Simulation summary

Q: What does a calculation of effective masses (r2SCAN on HSE06's structure, without spin-orbit coupling) give for CaGa2N2 (R-3m, no. 166)?
A: The m_h* along the lightest direction is 0.16 m_e, the hole effective mass in the heaviest direction is 1.67 m_e, the splitting between the top two valence bands at the VBM is 1.16 eV, the smallest vertical gap to the next band up among states near the conduction band edge is 2.01 eV and the smallest energy separation to the next band among states near the valence band maximum is 1.06 eV.